First-principles data

Calculations on ZrNbMn (space group I4mm) with DFT (r2SCAN) yield a states at the Fermi level of 0.60 per eV per atom.
Calculations on Ca3Mg7Al2 (space group R-3m) with DFT (r2SCAN) yield a states at the Fermi level of 0.50 per eV per atom.
With DFT (r2SCAN), we obtain for CaY2Al6 (space group P6/mmm) a states at the Fermi level of 0.38 per eV per atom.
Calculations on CaIn (space group Cmmm) with DFT (r2SCAN) yield a states at the Fermi level of 0.39 per eV per atom.
Calculations on Ba2Au2SnAs (space group P-6m2) with DFT (r2SCAN) yield a states at the Fermi level of 0.39 per eV per atom.
Calculations on AuZn3 (space group P63/mmc) with DFT (r2SCAN) yield a states at the Fermi level of 0.20 per eV per atom.
With DFT (r2SCAN), we obtain for Mg3Pd4 (space group R-3) a states at the Fermi level of 0.38 per eV per atom.
Calculations on TiCuAu2 (space group Pmmn) with DFT (r2SCAN) yield a states at the Fermi level of 0.59 per eV per atom.
With DFT (r2SCAN), we obtain for LaIr2Ga3 (space group Cmcm) a states at the Fermi level of 0.43 per eV per atom.
With DFT (r2SCAN), we obtain for ScRe2O6 (space group P21/c) a states at the Fermi level of 0.33 per eV per atom.
With DFT (r2SCAN), we obtain for HfVCo (space group Imma) a states at the Fermi level of 0.71 per eV per atom.
With DFT (r2SCAN), we obtain for Sc2NiSi2 (space group C2/m) a states at the Fermi level of 0.42 per eV per atom.
With DFT (r2SCAN), we obtain for Ba3Sc2ZrO9 (space group P-3m1) a states at the Fermi level of 0.48 per eV per atom.
With DFT (r2SCAN), we obtain for BaAg3In2 (space group Cmcm) a states at the Fermi level of 0.51 per eV per atom.
Calculations on RhZn2Ge (space group P63/mmc) with DFT (r2SCAN) yield a states at the Fermi level of 0.19 per eV per atom.
Calculations on CaRhSn (space group P4/nmm) with DFT (r2SCAN) yield a states at the Fermi level of 0.59 per eV per atom.
Calculations on Hf5FeSn3 (space group P63/mcm) with DFT (r2SCAN) yield a states at the Fermi level of 0.57 per eV per atom.
Calculations on Ba9In3N2 (space group P-3m1) with DFT (r2SCAN) yield a states at the Fermi level of 0.75 per eV per atom.
With DFT (r2SCAN), we obtain for HfRh4 (space group I4/m) a states at the Fermi level of 0.72 per eV per atom.
Calculations on BaCuPuTe4 (space group P21/m) with r2SCAN+rVV10 yield a states at the Fermi level of 0.40 per eV per atom.
Calculations on NbVNi4 (space group C2/m) with DFT (r2SCAN) yield a states at the Fermi level of 0.68 per eV per atom.
With DFT (r2SCAN), we obtain for Nb2VB2 (space group P4/mbm) a states at the Fermi level of 0.32 per eV per atom.
Calculations on La5Zn3 (space group I4/mcm) with DFT (r2SCAN) yield a states at the Fermi level of 0.86 per eV per atom.
With DFT (r2SCAN), we obtain for CePdAl3 (space group I4mm) a states at the Fermi level of 0.72 per eV per atom.